Calculated properties

Compound  Space group  Functional  Volume [Å³ per atom]
CsBi2Br7  P-1  r2SCAN+rVV10  36